Calculated properties

rev-vdW-DF2 run on dissociation of adsorbed AlH₂F into AlH₂* and F* on Al-terminated Al₃Ti(110) finished: Al-F distance in the transition state (breaking bond) = 3.05 Å, magnitude of the transition state's imaginary frequency (rigid slab) = 121 cm-1, net Bader charge on the adsorbate in the transition state = -1.49 e, zero-point correction to the forward barrier = -0.03 eV
r²SCAN+rVV10 run on trimethyl(pyrrolidino)silane adsorbed on TiN(111), with a full layer of O in the places of the next N, not dissociated, surface concentration 1.08E14 cm-2 (remark: an idealized termination; a bond of the surface opens) finished: deformation energy of the surface = 1.47 eV, deformation energy of the adsorbate = 0.28 eV, interaction energy of the deformed adsorbate and surface = -3.22 eV, nonlocal dispersion term of the adsorption energy = -0.56 eV
optB86b-vdW run on parallel bilayer of MgCl2 on H-MoTe2 sliding from AbA BcA to AbA CaB stacking, registry given bottom first, anions in caps, strained to a shared lattice constant a (remark: not checked against measurements; sensitive to the choice of valence shells) finished: interlayer binding energy (in AbA BcA stacking) = 18.20 meV/Å², sliding barrier (out of AbA BcA stacking) = 13.46 meV per unit cell, sliding barrier per area (out of AbA BcA stacking) = 1.231 meV/Å², sliding barrier (out of AbA CaB stacking) = 5.80 meV per unit cell, peak interlayer shear stress (out of AbA BcA stacking) = 268 MPa
r²SCAN+rVV10 run on InMe3 adsorbed on amorphous SiO2 with 4.1 Si-CH3 per nm², not dissociated, surface concentration 0.69E14 cm-2 (remark: one small patch, and a learned potential made the glass; at best metastable, as a reacted form is lower in r2SCAN+rVV10) finished: net Bader charge on the adsorbate = -0.01 e, vacuum level shift on adsorption = 0.34 eV
optB88-vdW//rev-vdW-DF2 run on Co(acac)2 adsorbed on Co/Si-terminated CoSi2(110), acac: acetylacetonate (remark: the same calculation in rev-vdW-DF2 missed its lab check on binding energies) finished: harmonic free energy of adsorption at 10 Pa (200 °C) = -1.48 eV, harmonic free energy of adsorption at 10 Pa (300 °C) = -1.14 eV, harmonic free energy of adsorption at 10 Pa (400 °C) = -0.80 eV
rev-vdW-DF2 run on reaction C2H2* → 2 CH* on Si-terminated tetragonal MoSi2(112) precovered with 7.3 Si per nm², 1.24 nm² of surface per periodic cell (remark: this method missed its lab check on clean surfaces' barriers; the surface itself rearranges; the layer rearranges into a lower form than its reference; the barrier may be too high, as the path starts above the reactants' lowest state; counts from the reactant's rearranged layer; the top may be too high, as its layer is in a higher form than the reactant's; the search may have missed a lower arrangement of the layer) finished: activation barrier from the adsorbed reactant = 1.91 eV
rev-vdW-DF2 run on antiparallel bilayer of CdI2-type ZnCl2 on H-MoTe2 sliding from AbA BaC to AbA CbA stacking, registry given bottom first, anions in caps, strained to a shared lattice constant a (remark: not checked against measurements; sensitive to the choice of valence shells) finished: interlayer binding energy (in AbA BaC stacking) = 16.01 meV/Å², sliding barrier (out of AbA BaC stacking) = 13.82 meV per unit cell, sliding barrier per area (out of AbA BaC stacking) = 1.279 meV/Å², sliding barrier (out of AbA CbA stacking) = 7.04 meV per unit cell, peak interlayer shear stress (out of AbA BaC stacking) = 285 MPa
DFT (r2SCAN) run on TaN (space group P6̄m2), WC structure, uniaxial tensile stress along [0001] superimposed on a constant 2 GPa hydrostatic tension, stress and strain measured from the hydrostatically prestressed state (remark: past the first instability in r2SCAN) finished: volume change (at 17.5% tensile strain) = 13.7 %, volume change (at 20% tensile strain) = 16.0 %, volume change (at 22.5% tensile strain) = 18.3 %, volume change (at 25% tensile strain) = 20.7 %, volume change (at 27.5% tensile strain) = 23.2 %, volume change (at 30% tensile strain) = 25.8 %